Calculated properties

With PBEsol + harmonic transition-state theory on rescaled r2SCAN geometries and vibrations, we obtain for diffusion of interstitial fluorine in ruthenia (RuO2) (P42/mnm, tetragonal) (parallel to [001], where diffusion is fastest, HF and H2 partial pressures of 1 bar each, dilute-solution approximation, ignoring compound formation) (remark: not checked against measurements; run without spin, though r2SCAN would give the crystal moments; one saddle of the network is mostly a move of host atoms, with an assumed prefactor; an unconverged hop may be higher; a lower path may have been missed) a log10 P (permeability in atoms/m/s, T = 100 °C) of -44.7, a log10 P (permeability in atoms/m/s, T = 400 °C) of -17.0 and a log10 P (permeability in atoms/m/s, T = 800 °C) of -4.1.
With PBEsol + harmonic transition-state theory on rescaled r2SCAN geometries and vibrations, we obtain for Ar migration by the interstitial mechanism in RhAl (Pm-3m) (under 1 bar of Ar, as if the solution stayed dilute and no compound formed) (remark: not checked against measurements; the small cell strains the interstitial, raising its energy; the small cell strains the saddle, raising its energy; a lower path may have been missed) a log10 P (permeability in atoms/m/s, T = 100 °C) of -157.7, a log10 P (permeability in atoms/m/s, T = 400 °C) of -80.6 and a log10 P (permeability in atoms/m/s, T = 800 °C) of -44.8.
With r2SCAN+rVV10 + harmonic transition-state theory on rescaled r2SCAN geometries and vibrations, we obtain for diffusion of interstitial oxygen in cobalt disilicide (CoSi2) (Fm-3m, cubic) (H2O/H2 atmosphere at 1 bar per gas, treated as a dilute solid solution with no compound precipitation) (remark: not checked against measurements; one saddle of the network is mostly a move of host atoms, with an assumed prefactor; one hop wasn't confirmed by a DFT saddle, so a barrier may be higher) a log10 P (permeability in atoms/m/s, T = 100 °C) of -11.1, a log10 P (permeability in atoms/m/s, T = 400 °C) of 3.2 and a log10 P (permeability in atoms/m/s, T = 800 °C) of 10.0.
Calculations on diffusion of interstitial fluorine in titanium(IV) carbide (TiC) (Fm-3m, cubic) (resting configuration: F substitutes for C and expels it, in 1 bar HF + 1 bar H2, ideal dilute solution without compound formation) with PBEsol + harmonic transition-state theory on rescaled r2SCAN geometries and vibrations (remark: not checked against measurements; one saddle of the network is mostly a move of host atoms, with an assumed prefactor; a lower path may have been missed) yield a log10 P (permeability in atoms/m/s, T = 100 °C) of -66.0, a log10 P (permeability in atoms/m/s, T = 400 °C) of -28.0 and a log10 P (permeability in atoms/m/s, T = 800 °C) of -10.4.
Calculations on diffusion of interstitial bromine in rhodium monosilicide (RhSi) (Pnma, orthorhombic) (in its stable configuration Br displaces Si and occupies its site, along [010], where diffusion is fastest, HBr and H2 partial pressures of 1 bar each, dilute limit assumed, compound formation neglected) with r2SCAN + harmonic transition-state theory (remark: not checked against measurements; the lowest interstitial has a host atom off its site, which may take a high barrier to reach; the small cell strains the interstitial, raising its energy; the small cell strains the saddle, raising its energy; a lower path may have been missed) yield a log10 P (permeability in atoms/m/s, T = 100 °C) of -95.1, a log10 P (permeability in atoms/m/s, T = 400 °C) of -45.1 and a log10 P (permeability in atoms/m/s, T = 800 °C) of -21.9.
Calculations on diffusion of interstitial chlorine in wolfram (W) (Pm-3n, cubic) (HCl/H2 atmosphere at 1 bar per gas, treated as a dilute solid solution with no compound precipitation) with PBEsol + harmonic transition-state theory on rescaled r2SCAN geometries and vibrations (remark: not checked against measurements) yield a log10 P (permeability in atoms/m/s, T = 100 °C) of -87.2, a log10 P (permeability in atoms/m/s, T = 400 °C) of -40.6 and a log10 P (permeability in atoms/m/s, T = 800 °C) of -18.9.
With r2SCAN+rVV10 + harmonic transition-state theory on rescaled r2SCAN geometries and vibrations, we obtain for diffusion of interstitial oxygen in niobium disilicide (NbSi2) (P6222, hexagonal) (parallel to the (001) plane, where diffusion is fastest, p(O2) = 1 bar, dilute limit, compound formation neglected) (remark: not checked against measurements; reaching this path from the most stable site may cost more) a log10 P (permeability in atoms/m/s, T = 800 °C) of 16.9.
Calculations on O migration by the interstitial mechanism in WC (P-6m2) (in the fastest direction, nearly isotropic, under 1 bar each of H2O and H2, as if the solution stayed dilute and no compound formed) with RPBE + harmonic transition-state theory on rescaled r2SCAN geometries and vibrations (remark: not checked against measurements; a lower path may have been missed) yield a log10 P (permeability in atoms/m/s, T = 100 °C) of -80.0, a log10 P (permeability in atoms/m/s, T = 400 °C) of -35.1 and a log10 P (permeability in atoms/m/s, T = 800 °C) of -14.2.
With r2SCAN+rVV10 + harmonic transition-state theory on rescaled r2SCAN geometries and vibrations, we obtain for S migration by the interstitial mechanism in Ni2Si (Pnma) (in the fastest direction, along [010], under 1 bar of S2, as if the solution stayed dilute and no compound formed) (remark: not checked against measurements; the small cell strains the interstitial, raising its energy; the small cell strains the saddle, raising its energy; an unconverged hop may be higher) a log10 P (permeability in atoms/m/s, T = 100 °C) of -36.2, a log10 P (permeability in atoms/m/s, T = 400 °C) of -12.6 and a log10 P (permeability in atoms/m/s, T = 800 °C) of -1.6.
With RPBE + harmonic transition-state theory on rescaled r2SCAN geometries and vibrations, we obtain for diffusion of interstitial oxygen in zirconium disilicide (ZrSi2) (Cmcm, orthorhombic) (along the fastest direction [100], p(O2) = 1 bar, assuming a dilute solution and no compound formation) (remark: not checked against measurements; an unconverged hop may be higher; beyond the dilute limit, so only a formal value) a log10 P (permeability in atoms/m/s, T = 100 °C) of 20.0, a log10 P (permeability in atoms/m/s, T = 400 °C) of 19.0 and a log10 P (permeability in atoms/m/s, T = 800 °C) of 18.6.
With r2SCAN + harmonic transition-state theory, we obtain for diffusion of interstitial nitrogen in tantalum disilicide (TaSi2) (P6222, hexagonal) (highest-D direction, (001) in-plane, exposed to NH3 and H2 each at 1 bar, Henrian behavior and no compound precipitation assumed) (remark: not checked against measurements; a lower path may have been missed) a log10 P (permeability in atoms/m/s, T = 100 °C) of -22.7, a log10 P (permeability in atoms/m/s, T = 400 °C) of -2.2 and a log10 P (permeability in atoms/m/s, T = 800 °C) of 7.6.
Calculations on diffusion of interstitial sulfur in titanium aluminum nitride TiAlN2 (I41/amd, tetragonal) (S on the N site with that N atom displaced, fastest direction, in the (001) plane, 1 bar S2, dilute limit, no compound formation) with PBEsol + harmonic transition-state theory on rescaled r2SCAN geometries and vibrations (remark: not checked against measurements; the small cell strains the interstitial, raising its energy; the small cell strains the saddle, raising its energy; one saddle of the network is mostly a move of host atoms, with an assumed prefactor; a lower path may have been missed) yield a log10 P (permeability in atoms/m/s, T = 100 °C) of -98.4, a log10 P (permeability in atoms/m/s, T = 400 °C) of -47.0 and a log10 P (permeability in atoms/m/s, T = 800 °C) of -22.9.
With r2SCAN + harmonic transition-state theory, we obtain for diffusion of interstitial nitrogen in rhenium (Re) (P63/mmc, hexagonal) (parallel to [001], where diffusion is fastest, NH3 and H2 partial pressures of 1 bar each, dilute-solution approximation, ignoring compound formation) (remark: this method missed its lab check on diffusivities) a log10 P (permeability in atoms/m/s, T = 100 °C) of -13.8, a log10 P (permeability in atoms/m/s, T = 400 °C) of 3.4 and a log10 P (permeability in atoms/m/s, T = 800 °C) of 11.6.
Calculations on Cl migration by the interstitial mechanism in IrSi (Pnma) (in the fastest direction, along [010], under 1 bar each of HCl and H2, as if the solution stayed dilute and no compound formed) with PBEsol + harmonic transition-state theory on rescaled r2SCAN geometries and vibrations (remark: not checked against measurements; the small cell strains the interstitial, raising its energy; the small cell strains the saddle, raising its energy) yield a log10 P (permeability in atoms/m/s, T = 100 °C) of -70.2, a log10 P (permeability in atoms/m/s, T = 400 °C) of -31.5 and a log10 P (permeability in atoms/m/s, T = 800 °C) of -13.5.